DFT results

With r2SCAN+rVV10, we obtain for the reaction Ru(chd)(CO)3 → C9H7O3Ru* + H* (by C-H scission; Ru(chd)(CO)3 = tricarbonyl(1,3-cyclohexadiene)ruthenium) at a full inhibitor layer of acetic acid (bound by AcOH → C2H3O2* + ½ H2; 7.6 per nm²), less one molecule per cell, on bare ruthenium(0001) (1.57 nm² surface unit cell) (remark: not checked against measurements; a product has no bond to the surface, and might desorb) a reaction energy (from the separated reactants to the adsorbed products) of 0.40 eV.

With HSE06-D3(BJ)//r2SCAN+rVV10, we obtain for the reaction H(g) + H* → H2(g) (abstraction by a radical) at a surface Al atom on H-covered AlN(0001) (H on three top atoms in four, 1.00 nm² cell) (remark: not checked against measurements) a reaction energy (from the separated reactants to the separated products) of -0.79 eV, a reaction energy (from the separated reactants to the adsorbed products, before desorption) of -1.25 eV and a desorption energy of the gaseous product of 0.46 eV.

With r2SCAN, we obtain for an O atom (bonded to 2 In and 1 Ga; to 3 In and 1 Ga without the defect; 2.56 Å from the defect) at interstitial H (charge -1; as H on metal; nearest metals In at 1.8 Å, In at 1.9 Å, Ga at 3.1 Å, Ga at 3.3 Å and In at 3.3 Å) in amorphous oxide with a metal composition of In:Ga:Zn = 10:1:1 (remark: not checked against measurements; a learned potential made the glass; usually not the lowest form at this charge; includes a lasting rearrangement of the glass; without the cell's charged background, about 0.2 eV higher per unit of positive charge; with the core hole its sign may differ) an initial-state O 1s binding-energy shift (relative to its element's mean in the defect-free film) of -0.07 eV and an initial-state O 1s binding-energy shift (relative to the same atom without the defect) of 0.09 eV.

Calculations on Ni substituting for Al at the Σ5 (210)[001] symmetric tilt grain boundary in NiAl with the CsCl structure (one antisite atom per 0.73 nm²) with PBEsol (remark: not checked against measurements) yield a Rice-Wang change in the work of separation per antisite atom (negative if embrittling) (antisite atom at its most stable site on either fracture surface) of 0.11 eV.

With RPBE, we obtain for the P_Ti substitutional defect at the (113) twin boundary in C54-type TiSi2 (solute coverage of one atom per 0.72 nm², a < b < c setting) (remark: not checked against measurements; the fracture surfaces are metastable) a Rice-Wang change in the work of separation per solute atom (negative if embrittling) (solute left where the cleavage finds it) of -0.97 eV.

With DD-PBE0 on HSE06 geometries, we obtain for the (Ge_Si + Al_Si) complex in α-quartz silicon dioxide (space group P3221, No. 154) (charge 0, spin 1/2, about C1 symmetry, nucleus: Si with 4 O at 1.60 to 1.62 Å, 3.89 Å from the atom with the most spin) (remark: HSE06, which gave the structure, may spread the hole too far; the isotropic part lacks core polarization) an isotropic ²⁹Si hyperfine coupling a of 2.50 MHz and an axial ²⁹Si hyperfine coupling b (A∥ = a + 2b) of -0.48 MHz.

Calculations on the (H_i + Au_Si) complex in silicon (Si) (net charge -1, C1 with pseudo-Cs symmetry) with r2SCAN yield a bond length H-Au (at the defect, 64-site cell, one k-point) of 1.621 Å and a net spin moment of 1 μB.

With optB86b-vdW on r2SCAN geometries, we obtain for vacancy-mediated migration of lithium in scandium trialuminide (Al3Sc) (space group Pm-3m, No. 221) (substituting for Al, as a complex with a vacant Al site) (remark: not checked against measurements; activation energies built on it missed their lab check) a migration barrier (in all three dimensions) of 0.98 eV and a top of the highest hop in which the guest moves (above the lowest guest-vacancy pair) of 0.68 eV.

With r2SCAN + Landauer transport, we obtain for the asymmetric 52.2° grain boundary (3 -4 0)/(2 -11 10) (Σ75) in CsCl-type RhAl (remark: this method missed its lab check on pure metals' clean boundaries) a specific resistance of 5.48 fΩ m², a mean electron reflection probability (incident from the (3 -4 0) grain) of 69.6 %, a mean electron reflection probability (incident from the (2 -11 10) grain) of 69.5 % and a Landauer conductance per area of 0.1271 ×10¹⁵ S/m².

Calculations on an O atom (bonded to 4 In; 3.04 Å from the defect) at an O vacancy (charge +2; the missing O was bonded to 4 In; nearest metals In at 2.1 Å, In at 2.2 Å, In at 2.4 Å, In at 2.8 Å and In at 3.6 Å) in amorphous indium zinc oxide with an atomic In:Zn ratio of 5:1 with r2SCAN (remark: not checked against measurements; a learned potential made the glass; without the cell's charged background, about 0.2 eV higher per unit of positive charge; with the core hole its sign may differ) yield an initial-state O 1s binding-energy shift (relative to its element's mean in the defect-free film) of 0.40 eV and an initial-state O 1s binding-energy shift (relative to the same atom without the defect) of 0.01 eV.

With r2SCAN+rVV10//rev-vdW-DF2, we obtain for the CCHCHCCCO/Mo(111) adsorption system (remark: the same calculation in rev-vdW-DF2 missed its lab check) a formation energy (against CH4(g), H2O(g) and H2(g)) of 5.93 eV.

With HSE06 on r2SCAN geometries, we obtain for an O atom (bonded to 3 In; 2.96 Å from the defect) at an O vacancy holding one H (charge -1; as H on metal; the missing O was bonded to 1 In and 2 Zn; nearest metals In at 1.7 Å, Zn at 1.8 Å, Zn at 1.9 Å, Zn at 2.5 Å and Zn at 3.2 Å) in low-density non-crystalline InGaZnO4 (mass density 5.24 g/cm³) (remark: such values missed their lab check; a learned potential made the glass; metals trap two of the electrons, and in HSE06 such forms are almost never as stable as charge +1) a quadrupole coupling C_Q of ¹⁷O of 5.29 MHz.

Calculations on an O atom (bonded to 2 In and 1 Ga; 1.77 Å from the defect) at interstitial H (charge -1; as a hydroxyl; nearest metals In at 2.6 Å, In at 2.8 Å, In at 2.8 Å, In at 2.9 Å and Ga at 3.0 Å) in amorphous indium gallium oxide with an atomic In:Ga ratio of 3:1 with LAK on r2SCAN geometries (remark: such values missed their lab check; a learned potential made the glass; the structure isn't a minimum in HSE06; it may ionize in a larger cell; metals trap two of the electrons, and in HSE06 such forms are almost never as stable as charge +1; includes a lasting rearrangement of the glass) yield a quadrupole coupling C_Q of ¹⁷O of 4.66 MHz.

Calculations on the Σ11 (554)/(-1-18)[1-10] asymmetric tilt grain boundary in bcc W with r2SCAN yield a radius of the largest interstitial hole, to the nearest nucleus of 2.21 Å.

With r2SCAN, we obtain for polar orthorhombic (Pca21) ZrO2 with Ti on 6.25% of the cation sites ((001) film, -2% biaxial strain, Zr30Ti2O64 SQS cell, single domain, axis 1 = long axis, axis 3 ∥ P (fluorite reference)) (remark: not checked against measurements) an elastic constant C44 of 87 GPa, an elastic constant C55 of 91 GPa and an elastic constant C66 of 138 GPa.

Calculations on zinc blende AlN co-doped with 8.33% Mg and 4.17% Ta on the cation sites (relaxed lattice parameters and positions (zero stress), one Al42Mg4Ta2N48 SQS, no configurational averaging) with r2SCAN+rVV10 (remark: not checked against measurements) yield an energy relative to the wurtzite phase of 94.2 meV per formula unit.

With r2SCAN+rVV10//rev-vdW-DF2, we obtain for the reaction SiHF2* → SiF2* + H* on Co/Si-terminated CoSi2(110) (remark: the same calculation in rev-vdW-DF2 missed its lab check) an activation barrier from the adsorbed reactant of 0.11 eV.

Calculations on YB6 (space group Pm-3m) (r2SCAN structure) with HSE06 yield a product ρλ of resistivity and mean free path (constant mean free path) of 15.8 ×10⁻¹⁶ Ω m².

With harmonic transition-state theory on rev-vdW-DF2, we obtain for CH2NH(ads) → CH2N(ads) + H(ads) on hexagonal MoSi2(10-11) (Si termination) (remark: this method missed its lab check on barriers) a log10 of the forward rate constant in s⁻¹ (200 °C) of 2.5, a log10 of the forward rate constant in s⁻¹ (300 °C) of 4.5, a log10 of the forward rate constant in s⁻¹ (400 °C) of 6.0, a log10 of the backward rate constant in s⁻¹ (300 °C, per site at unit coverages) of 4.7 and a log10 of the reaction probability per collision from the gas (300 °C) of 0.0.

Calculations on the Sb_C defect in 4H-silicon carbide (space group P63mc, No. 186) (4H polytype, C(h) site, q = +1, no phonon-carrier scattering, defect concentration 1×10²⁰ cm⁻³) with r2SCAN + T-matrix and Boltzmann transport (remark: this method missed its lab check on dopants that give free carriers; the defect's scattering is probably a little low) yield a mean phonon-defect scattering rate (2 THz) of 1.9 ns⁻¹, a mean phonon-defect scattering rate (3 THz) of 24 ns⁻¹, a mean phonon-defect scattering rate (4 THz) of 580 ns⁻¹, a mean phonon-defect scattering rate (6 THz) of 83 ns⁻¹, a mean phonon-defect scattering rate (8 THz) of 110 ns⁻¹ and a mean phonon-defect scattering rate (12 THz) of 110 ns⁻¹.

With RPBE//r2SCAN+rVV10, we obtain for the reaction O-H* + SiH2(NEt2)2 → O-SiH2(NEt2)* + HNEt2 (first ligand exchange) on hydroxylated monoclinic HfO2(-111) surface with terminal and bridging OH densities of 2.3 and 2.3 nm⁻², respectively (surface cell area 1.31 nm²) (remark: r2SCAN+rVV10 missed its lab check on barriers; a barrierless path may exist; a higher saddle may lie on the way; a lower path may exist; the by-product is still bonded; the reference surface relaxed to a lower form) a reverse barrier (from the adsorbed products) of 0.26 eV.

Calculations on gaseous IrBr3⁺ (quartet, cation of: iridium tribromide) with B2GP-PLYP-D3(BJ)//ωB97X-D3(BJ) (remark: a ground state's spin is unsure) yield an electronic energy of the doublet relative to the quartet of -0.03 eV.

With r2SCAN+rVV10, we obtain for polar orthorhombic (space group No. 29) ZrO2 co-substituted with Gd (6.25% of cation sites) and Si (3.12% of cation sites) plus compensating O-site vacancies (1.56% of O sites) (zero external stress, single Zr29Gd2SiO63 SQS cell, concerted ferroelectric switching by O migration across the cation layers via Pbcm) (remark: not checked against measurements) a switching barrier of 122.1 meV per formula unit, an energy of the reversed state relative to the start, with the dopants left in place of 11.8 meV per formula unit and a spontaneous polarization (half the charge switched along c) of 71.8 μC/cm².

Calculations on the gas-phase dissociative ionization e⁻ + NEt2 → CH3CHNCH2CH3 + H⁺ + 2 e⁻ (parent molecule: diethylaminyl radical) with B2GP-PLYP-D3(BJ)//ωB97X-D3(BJ) (remark: not checked against measurements) yield a thermochemical threshold energy at 0 K of 14.77 eV.